HfCrPt6 (P4/mmm) was studied in HSE06 hybrid DFT, where its DOS within ~0.4 eV of E_F equals 0.518 states/eV per atom, its electron spin polarization in an energy window around E_F equals 12.06 % and its largest local spin magnetic moment μ_spin equals 3.532 μ_B.